WC gives a two-dimensional crystal of BiSbSe₂Te (remark: doubtful: it includes the strain energy of another functional's geometry) an alloy formation energy referenced to the corresponding Bi₂Se₂Te and Sb₂Se₂Te sheets of 0.626 meV atom⁻¹.